First-principles data

formula	system	method	remark	nuclear quadrupole coupling constant C_Q of ¹⁷O [MHz]
InGaZnO4 in the amorphous phase	O atom (bonded to 2 Ga and 1 Zn; 3.32 Å from the defect) at interstitial H (charge +1; as a hydroxyl; nearest metals Zn at 2.3 Å, In at 2.5 Å, Zn at 2.6 Å, Ga at 2.6 Å and Zn at 2.8 Å)	LAK on r²SCAN geometries	such values missed their lab check; a learned potential made the glass	5.14